According to PBEsol at r²SCAN's lattice, the (O_P–P_In) defect complex in zinc-blende InP (charge +1, C3v symmetry) (remark: further local modes may be missing) has a mean O–In distance over 3 neighbors of the defect O atom in a 64-site cell with one k-point of 2.173 Å and a mean separation of the defect's phosphorus atom from 3 neighbouring phosphorus atoms in a cell of 64 lattice sites sampled at one k-point of 2.277 Å.